{"compound": "rutile tin dioxide", "space_group": "P42/mnm", "system": "cobalt at the tin position, charge +1, spin 1, about C2v symmetry, nucleus: Sn with 6 O at 2.04 to 2.13 Å, 3.58 Å from the atom with the most spin, mean of 2 alike", "method": "DD-PBE0 on HSE06 geometries", "remark": "the ground state is unsure", "spin density integrated over the atom's Voronoi cell [electrons]": 0.000}
{"compound": "Os", "space_group": "P63/mmc", "system": "in tension along [2-1-10], other stresses relaxed", "method": "DFT (r2SCAN)", "stored elastic energy at 1% elongation [meV atom⁻¹]": 2.9, "stored elastic energy at 2.5% elongation [meV atom⁻¹]": 17.1, "stored elastic energy at 5% elongation [meV atom⁻¹]": 62.2, "stored elastic energy at 7.5% elongation [meV atom⁻¹]": 127.3, "stored elastic energy at 10% elongation [meV atom⁻¹]": 205.2, "stored elastic energy at 12.5% elongation [meV atom⁻¹]": 288.4}
{"compound": "H–N bond scission of NH* to H* + N* over Pt(111)", "method": "RPBE//rev-vdW-DF2", "remark": "not checked against measurements", "ΔE_rxn (species adsorbed separately) [eV]": 0.37}
{"compound": "a single Bi adatom at a close-packed step of Ir(100)", "method": "transition-state theory on RPBE with r2SCAN+rVV10's prefactor", "remark": "the same calculation in r2SCAN+rVV10 missed its lab check on barriers", "rate constant k(25 °C) per path for descent of the step by hopping [s⁻¹]": 5.6e-07, "rate constant k(100 °C) per path for descent of the step by hopping [s⁻¹]": 0.0029, "rate constant k(250 °C) per path for descent of the step by hopping [s⁻¹]": 51, "rate constant k(400 °C) per path for descent of the step by hopping [s⁻¹]": 11000}
{"compound": "amorphous HfO2 on an amorphous InGaZnO4 substrate", "system": "Hf atom (bonded to 6 O at 1.98 to 2.29 Å; 2.3 Å from the defect's centre; 0.5 Å into the amorphous HfO2 from the interface) at an O vacancy (charge +2; 0.9 Å into the amorphous InGaZnO4 from the interface) in a stack", "method": "r2SCAN ΔSCF on HSE06 geometries", "remark": "atoms' shifts narrowly missed their lab check; one small model of the interface; includes a wider rearrangement of the stack; the frozen core made Hf's shifts 21% too large in test molecules", "Hf 4f core-level shift (CLS) referenced to the same atom in the defect-free cell [eV]": 0.49}
{"compound": "amorphous HfO2 with 6.7 OH per nm²", "system": "C atom (in C6H17HfN2O; bonded to 3 H and C; one of 2 alike) of the adsorbed product of the step O-Hf(NEtMe)3* + H2O → O-Hf(NEtMe)2(OH)* + HNEtMe (earlier: Hf(NEtMe)4 binds at O-H and loses NEtMe as HNEtMe), coverage 0.84 per nm²", "method": "PBEsol ΔSCF on r2SCAN+rVV10 geometries", "remark": "not checked against measurements; one small patch, and a learned potential made the glass; the product may have lower forms", "C 1s XPS chemical shift with respect to C bonded to 3 H and one C in gaseous tetrakis(ethylmethylamido)hafnium [eV]": -0.98}
{"compound": "amorphous Ga-Zn oxide (Ga:Zn = 1:1)", "system": "Ga atom (bonded to 4 O; 4.00 Å from the defect) at an O vacancy with one H 2.8 Å away (charge -1; as H on metal; the missing O was bonded to 2 Ga and 1 Zn; the metals nearest to the vacant site are Ga at 1.5 Å, Zn at 1.9 Å, Ga at 2.1 Å, Zn at 3.3 Å and Ga at 3.4 Å)", "method": "HSE06 on r2SCAN geometries", "remark": "such values missed their lab check; a learned potential made the glass; metals trap two of the electrons", "C_Q(⁷¹Ga) [MHz]": -10.4}
{"compound": "p(2×2) asymmetric-dimer phase of clean Si0.5Ge0.5(100)", "system": "Si atom (bonded to 3 Cl and Si) of intact adsorbed Si2Cl6, coverage 0.82 × 10¹⁴ cm⁻²", "method": "r2SCAN+rVV10", "remark": "one random arrangement of the alloy; at best metastable, as a reacted form is lower", "distance from Si to its nearest bonded Cl neighbour [angstrom]": 2.05, "largest bond length d(Si–Cl) [angstrom]": 2.34, "bonded Si–Si distance [angstrom]": 2.47, "vertical position with respect to the top non-H surface atom prior to adsorption [angstrom]": 2.5}